First-principles data

A C atom (in a molecule with no bond to the surface; bonded to 3 H and Si; one of 6 alike) of intact adsorbed SiMe3(NHSiMe3) on amorphous SiO2 with 4.1 OH per nm² (coverage 0.69 per nm²) was studied in r²SCAN ΔSCF on r²SCAN+rVV10 geometries (remark: its lab check passed, but had no case like this; one small patch, and a learned potential made the glass; the surface is metastable, as it has a lower form), where its EB(C 1s) (adsorbate-free surface E_vac = 0, calibrated to one experimental line) equals 289.36 eV.
Within PBEsol, AlN in the NaCl (B1) structure containing 16.7% calcium and 16.7% zirconium on the metal sites (fully relaxed, single Al32Ca8Zr8N48 SQS) (remark: not checked against measurements) is found to have a lattice constant a of 4.323 Å.